First-principles data

compound	symmetry	case	method	remark	result
monoclinic hafnium dioxide	-	Ti in an interstitial position, total magnetization (μB): 0 for q = +2, 1 for q = +1	DFT-r2SCAN	the spin is unsure; a lower electronic state was found; such energies were too low in their lab check	Eem for electron capture at q = +2 (vertical, if radiative) 0.49 eV; vertical photoionization energy for electron emission from charge state +1 2.10 eV
WH5⁻ + H dissociation channel of isolated WH6⁻	-	-	ωB97M-V//ωB97X-D3(BJ)	not checked against measurements	0 K dissociation energy 2.78 eV
the product complex of the gas-phase abstraction NbCl5 + CH3 → NbCl4 + CH3Cl	-	doublet	ωB97X-D3(BJ)	-	ΔS(298 K, 1 bar) relative to separated reactants -115.0 J/(mol K); Σq_Hirshfeld (atoms of reactant 1) -0.14 e; integrated spin density on the atoms of reactant 1 1.00
amorphous SiO2 with 4.1 OH per nm²	-	reaction [C4H12NSi]* + Mo(CO)6 → [C4H12NSi]Mo(CO)5* + CO at a full inhibitor layer of bis(dimethylamino)dimethylsilane (bound by SiMe2(NMe2)2 + H* → SiC4H12N* + C2H7N; 2.1 per nm²), 1.45 nm² cell, gas at 10 Pa	transition-state theory on optB88-vdW//r²SCAN+rVV10	not checked against measurements; one patch of a glass that a learned potential made; the slab has a lower form; with estimated vibrations	decadic logarithm of the rate coefficient in s⁻¹ for reaction out of the adsorbed state at 250 °C -3.6
CoSi2	Fm-3m	free-standing 1.24 nm thick (100) film, 9 atomic layers, both faces Si-terminated, with 7.1 Cl atoms/nm² adsorbed in an ordered layer on the top face	DFT-r2SCAN	not checked against measurements	adsorption energy per Cl atom relative to ½ Cl2 (negative = bound, no ZPE) -2.23 eV
GaCl3 on fluorinated α-Al2O3(0001) with 15.3 bridging F/nm²	-	0.73 intact molecules per nm²	RPBE-D3//r²SCAN+rVV10	not checked against measurements; counts from the monomer, though the vapour can be largely dimers	adsorption energy, negative when adsorption is favourable -0.37 eV
Ga2O3 in the amorphous phase	-	O atom (bonded to 3 Ga; 2.40 Å from the defect) at an O vacancy (charge 0; the missing O was bonded to 4 Ga; nearest metals Ga at 1.4 Å, Ga at 2.0 Å, Ga at 2.1 Å, Ga at 2.2 Å and Ga at 3.4 Å)	HSE06 on r²SCAN geometries	such values missed their lab check; a learned potential made the glass	C_Q(¹⁷O) 4.88 MHz
Hf-doped wurtzite AlN with Hf on 6.25% of cation sites and charge-compensating vacancies on 2.08% of cation sites	-	(0001) film, in-plane biaxial strain +1%, a single quasi-random Al44Hf3N48 configuration	r²SCAN+rVV10	not checked against measurements	ε⊥(0) relative to c at fixed strain 8.39; static dielectric constant along c at fixed strain 10.29